crystal & space group & system & method & remark & result \\
\hline
monoclinic GaPt$_3$Fe(100) surface & C2/c, #15 & film thickness 8.7 Å & HISS & - & average DOS within approximately ±0.2 eV of the Fermi level 0.347 states/eV per atom; spin polarization near the Fermi level -6.56 %; largest local magnetic moment (spin contribution) 3.606 μB \\
tetragonal Ti$_4$NO(110) surface & I4$_1$md, #109 & film thickness 12.3 Å & HISS & - & average DOS within approximately ±0.2 eV of the Fermi level 0.482 states/eV per atom \\
orthorhombic Au$_4$Si(001) surface & C222$_1$, #20 & film thickness 7.8 Å & DFT (r2SCAN) & - & average DOS within approximately ±0.2 eV of the Fermi level 0.346 states/eV per atom \\
tetragonal Rh$_5$Ir$_4$(110) surface & I4/mmm, #139 & film thickness 11.4 Å & DFT (r2SCAN) & - & average DOS within approximately ±0.2 eV of the Fermi level 1.118 states/eV per atom \\
monoclinic AuAsTe(001) surface & C2/m, #12 & film thickness 19.7 Å & DFT (LDA) & - & average DOS within approximately ±0.2 eV of the Fermi level 0.247 states/eV per atom \\
cubic InZnNiTi(110) surface & F-43m, #216 & film thickness 6.6 Å & DFT-PBEsol & - & average DOS within approximately ±0.2 eV of the Fermi level 0.781 states/eV per atom \\
trigonal AgCoRu$_2$(11-20) surface & P3m1, #156 & film thickness 5.4 Å & DFT (r2SCAN) & - & average DOS within approximately ±0.2 eV of the Fermi level 0.914 states/eV per atom; spin polarization near the Fermi level -0.98 %; largest local magnetic moment (spin contribution) 2.115 μB \\
AgSn4Se5 & I4/m & (110) surface, 19.6 Å film & PBEsol+D3 & - & average DOS within approximately ±0.2 eV of the Fermi level 0.345 states/eV per atom \\
monoclinic Mo$_2$Ge$_3$(001) surface & C2/m, #12 & film thickness 8.0 Å & DFT (r2SCAN) & - & average DOS within approximately ±0.2 eV of the Fermi level 0.771 states/eV per atom \\
tetragonal CuRhTi(110) surface & I4mm, #107 & film thickness 8.9 Å & r2SCAN+SOC & - & average DOS within approximately ±0.2 eV of the Fermi level 0.790 states/eV per atom \\
trigonal AlCu$_2$(10-10) surface & P-3m1, #164 & film thickness 7.1 Å & DFT (LDA) & doubtful: the cells may differ in a second way, such as a distortion that only some of them made, so their differences needn't come from the stated change & average DOS within approximately ±0.2 eV of the Fermi level 0.289 states/eV per atom \\
InAuSc & - & (11-20) film, around 9 angstroms thick, outermost indium swapped out for magnesium & DFT (r2SCAN) & doubtful & average DOS within approximately ±0.2 eV of the Fermi level 0.808 states/eV per atom \\
monoclinic TiHf$_2$Se$_4$Te$_2$ & C2/m, #12 & - & r2SCAN+D3(BJ) & - & average DOS within approximately ±0.2 eV of the Fermi level 0.226 states/eV per atom \\
hexagonal Ag$_3$Pd$_2$Mg$_3$(10-10) surface & P-62m, #189 & film thickness 18.8 Å & DFT (r2SCAN) & - & average DOS within approximately ±0.2 eV of the Fermi level 0.317 states/eV per atom \\
CaNiGe & P4/nmm & (100) surface, 12.4 Å film & DFT-PBEsol & - & average DOS within approximately ±0.2 eV of the Fermi level 0.711 states/eV per atom \\
monoclinic BaSi$_2$ & C2/m, #12 & - & DFT-PBEsol & - & average DOS within approximately ±0.2 eV of the Fermi level 0.371 states/eV per atom \\
tetragonal ZnMg$_4$Sr$_5$(101) surface & P4/mmm, #123 & film thickness 11.9 Å & hybrid DFT (HSE06) & - & average DOS within approximately ±0.2 eV of the Fermi level 0.797 states/eV per atom \\
Al$_2$FeMn & - & (110) film, around 8 angstroms thick, outermost iron swapped out for cobalt & DFT (r2SCAN) & - & average DOS within approximately ±0.2 eV of the Fermi level 0.478 states/eV per atom; spin polarization near the Fermi level -24.52 %; largest local magnetic moment (spin contribution) 3.708 μB \\
trigonal Ga$_2$AgAu$_2$Sc(11-20) surface & P-3m1, #164 & film thickness 8.9 Å & DFT (r2SCAN) & - & average DOS within approximately ±0.2 eV of the Fermi level 0.487 states/eV per atom \\
tetragonal Pd$_3$NbMg$_2$(110) surface & P4/mmm, #123 & film thickness 4.1 Å & DFT-PBEsol & - & average DOS within approximately ±0.2 eV of the Fermi level 0.801 states/eV per atom \\
In$_2$La$_6$Sb & - & (10-10) film, slab thickness of about 8 Å, surface indexed in the ordered cell & hybrid DFT (HSE06) & - & average DOS within approximately ±0.2 eV of the Fermi level 1.315 states/eV per atom \\
monoclinic Ti$_2$TaSi$_3$(100) surface & P2/m, #10 & film thickness 11.2 Å & DFT-PBEsol & doubtful & average DOS within approximately ±0.2 eV of the Fermi level 0.625 states/eV per atom \\
cubic InZnPd$_2$(110) surface & Fm-3m, #225 & film thickness 8.9 Å & hybrid DFT (HSE06) & - & average DOS within approximately ±0.2 eV of the Fermi level 0.351 states/eV per atom \\
tetragonal AlTi$_8$(001) surface & I4/mmm, #139 & film thickness 5.9 Å & DFT (r2SCAN) & - & average DOS within approximately ±0.2 eV of the Fermi level 1.256 states/eV per atom \\